Calculated properties

Calculations on the (010) surface plane of brookite TiO2 [Pbca] (4.6 Å film) with GGA-PBEsol yield a mean distance to the nearest neighbour of 1.819 Å, a distance between the film's outermost nuclei of 3.914 Å and a shortest distance between two atoms of 1.804 Å. With LDA, we obtain for silicon on the boron site in a sheet of AlBN2 (1 in 8) an ionization potential of 3.2 eV. Calculations on a neutral indium vacancy in ordered In0.5Ga0.5Sb0.5As0.5 [P3m1] (36-atom cell, from the pure elements) with PW91 (remark: doubtful: it includes the strain energy of another functional's geometry) yield a formation energy of 2.8 eV. Calculations on zinc on the silicon site in platinum silicide Pt2Si [I4/mmm] (1 in 8) with GGA-PBEsol yield a lattice constant a of 4.018 Å, a lattice constant c of 5.682 Å, a mean distance from the doped site to its 8 nearest neighbours of 2.513 Å and a change in volume per atom of -0.067 %. Calculations on the (110) surface plane of intermetallic MnZn [Pm-3m] (4.2 Å film) with GGA-PBEsol (remark: doubtful) yield a spin polarisation near the Fermi level of -65.06 %. With LDA, we obtain for the (11-20) surface plane of ZnSiN2 [R3m] (6.1 Å film) a mean distance to the nearest neighbour of 1.738 Å, a distance between the film's outermost nuclei of 5.191 Å and a shortest distance between two atoms of 1.632 Å. With GGA-PBE, we obtain for a neutral nickel antisite on the tellurium site in CoNi2TeO6 [R3] (40-atom cell) (remark: doubtful) a net spin moment of the cell of 10 μB and a largest spin moment on one atom of 2.597 μB. With PBEsol+D3(BJ), we obtain for a free-standing 2D crystal of Sb2SeTe2 [R3m] (2 layers) (remark: doubtful) an electron affinity of 4.2 eV.